RbScS₂O₈ (P3̄), neutral interstitial hydrogen (Hᵢ), calculated in a cell of 36 atoms / HSE (remark: doubtful: two programs disagree under PBEsol) / largest atomic spin magnetic moment 0.854 μB
Sr₂N₂Cl (C2/c) / r²SCAN / near-Fermi-level density of states (DOS, window half-width ≈ 0.4 eV) 0.381 states/eV per atom
CaBe₂P₂ (P3̄m1) / MACE-MPA-0 (machine-learned potential) / mean atomic volume 16.0 Å³ per atom
ordered Ba₀.₅Sr₀.₅Ge (Pmc2₁) / r2SCAN+D3(BJ)-ATM / heat of formation -0.71 eV per atom
Mg₂RuH₄ (Cmcm), ruthenium-site rhodium (Rh_Ru), 1 out of 8 / PET-OMat-S (machine-learned potential) / energy of substitution -0.06 eV
MgCrF₆ (112̄0) surface (P312), thickness t = 4.8 Å / GGA-PBEsol / ionization potential 7.51 eV
hafnium silicate (I4₁/amd), hafnium-site silver (Ag_Hf), 1 out of 6 / GGA-PBEsol / energy of substitution 14.17 eV
ordered Ba₀.₂₅Sr₀.₇₅O₂ (Fmmm) / GGA-PBEsol / enthalpy of mixing ΔH_mix from the Immm end members SrO₂ and BaO₂ 7.766 meV atom⁻¹
PdCuSn₂ (P3̄m1), neutral tin-on-copper antisite (Sn_Cu), calculated in a cell of 36 atoms / r²SCAN / near-Fermi-level density of states (DOS, window half-width ≈ 0.4 eV) 0.324 states/eV per atom
Ti₂AgAl₃ (R3̄m), neutral missing silver atom (v_Ag), calculated in a cell of 24 atoms / r2SCAN+SOC (remark: doubtful) / M_tot per cell 8.145 μB / largest atomic spin magnetic moment 0.929 μB
Pb₄AsI₅ (C2/m) / GGA-PBEsol / bulk modulus K 17 GPa
kyanite (Al₂SiO₅), aluminum-site platinum (Pt_Al) (site 4 of 4), 1 out of 8 / r²SCAN / energy of substitution 8.84 eV
VPd₁₄Ga (P4/mmm), neutral gallium-on-palladium antisite (Ga_Pd) (site 5 of 5), 32 atoms per supercell, pure elements as reference / HSE (remark: doubtful: it includes the strain energy of another functional's geometry) / E_form -2.34 eV
Sr₃PdGa₃ (P1̄), neutral missing gallium atom (v_Ga) (next to 2 Ga), 28 atoms per supercell, pure elements as reference / HSE (remark: doubtful: it includes the strain energy of another functional's geometry) / E_form 1.03 eV
MgCdSSe (P3m1), neutral interstitial hydrogen (Hᵢ), 48 atoms per supercell, pure elements as reference / AM05 (remark: doubtful: it includes the strain energy of another functional's geometry) / E_form 1.95 eV
LaScNiS3 (P21/m) / PBE0 / calculated largest eigenvalue gap in the neighborhood of the Fermi level 0.474 eV / calculated energy gap between occupied and unoccupied states 0.474 eV